{"compound": "β-Mn3Al9Si", "method": "DFT (r2SCAN)", "dNN(Mn–Al) [Å]": 2.44, "dNN(Mn–Si) [Å]": 2.44}
{"compound": "tetragonal Mg-Pd-Pt compound MgPd2Pt5", "space_group": "I4/mmm, #139", "method": "DFT (r2SCAN)", "ε2 at 3 eV excluding the intraband (Drude) term": 12, "ε2 at 5 eV excluding the intraband (Drude) term": 4.4}
{"compound": "monoclinic cesium thallium calcium chloride Cs2Tl2CaCl6", "space_group": "C2/m, #12", "method": "r2SCAN+rVV10 shifted to the HSE06 gap", "direct absorption edge (α = 1 μm⁻¹) [eV]": 5.06, "theoretical absorption onset relative to the band gap [eV]": 0.25, "direct absorption edge (α = 10 μm⁻¹) [eV]": 5.45, "α_direct at λ = 589 nm [per μm]": 0.00, "ideal solar cell efficiency for a 0.5 μm thick absorber with direct absorption only [%]": 0.0}
{"compound": "orthorhombic Cu8GeS6", "method": "DFT (r2SCAN)", "effective mass of electrons [m₀]": 0.31}
{"compound": "BiNiNpO6", "space_group": "P-31c", "method": "r2SCAN+U", "average QTAIM atomic volume of Bi [Å^3]": 17.7, "average QTAIM atomic volume of Ni [Å^3]": 8.8, "average QTAIM atomic volume of Np [Å^3]": 13.1, "average QTAIM atomic volume of O [Å^3]": 13.9}
{"compound": "monoclinic strontium bismuth sulfide SrBi4S7", "space_group": "Cm, #8", "method": "r2SCAN+rVV10", "splitting of the top two valence bands [eV]": 0.41}
{"compound": "monoclinic Mg-Ag-Al compound MgAg4Al3", "space_group": "C2/m, #12", "method": "DFT (r2SCAN)", "average QTAIM charge of Mg [e]": 1.59, "average QTAIM charge of Ag [e]": -1.10, "average QTAIM charge of Al [e]": 0.94}
{"compound": "cubic Au-Mn-In compound Au2MnIn", "space_group": "Fm-3m, #225", "method": "DFT (r2SCAN)", "logarithmic volume derivative of the magnetic moment": 0.32, "B [GPa]": 111}
{"compound": "monoclinic RbFeSeS", "space_group": "C2/m, #12", "method": "r2SCAN+rVV10", "3p orbital population per S atom (occupied states)": 4.9, "centre of gravity of the occupied S 3p states with respect to the top of the valence band [eV]": -2.70}
{"compound": "monoclinic Ag-Au-In compound Ag3Au4In2", "space_group": "C2/m, #12", "method": "DFT (r2SCAN)", "R at λ = 450 nm [%]": 66, "R at λ = 550 nm [%]": 75, "R at λ = 633 nm [%]": 80, "R at λ = 650 nm [%]": 80}
{"compound": "tetragonal Rb5NaO2Se", "space_group": "P4/mmm, #123", "method": "r2SCAN+rVV10 shifted to the HSE06 gap", "ordinary-ray index of refraction at a wavelength of 589 nm": 1.94, "nc(589 nm)": 2.08}
{"compound": "triclinic V3O4F2", "space_group": "P1, #1", "method": "r2SCAN+U shifted to the HSE06 gap", "RI (long-wavelength limit)": 2.82, "ion-clamped dielectric constant": 7.93, "589 nm refractive index": 2.21, "Δn(λ → ∞)": 1.217, "birefringence at 589 nm": 0.695, "direct absorption edge (α = 1 μm⁻¹) [eV]": 1.23}